r2SCAN predicts that a (110)-oriented surface of hafnon (HfSiO4) (9.4 Å thick film) has a surface energy σ of 1.51 J/m².
TPSS gives SrMg2Bi2 (P-3m1) a calculated minimum direct band gap of 0.711 eV.